First-principles data

DFT-PBEsol run on Al2PN [P-4m2] (remark: doubtful) finished: density of states within about 0.2 eV of the Fermi level = 0.097 states/eV per atom
PBE+SOC run on AuAgIn [F-43m] finished: density of states within about 0.2 eV of the Fermi level = 0.386 states/eV per atom, mean Fermi velocity = 11.07 10⁵ m/s